Mn2Ru4SbAs (space group P4/mmm) was studied in DFT-LDA (remark: doubtful: it includes the strain energy of another functional's geometry), where its MnRu₂Sb–MnRu₂As mixing energy (Fm-3m endmembers as reference) equals 8.426 meV/atom.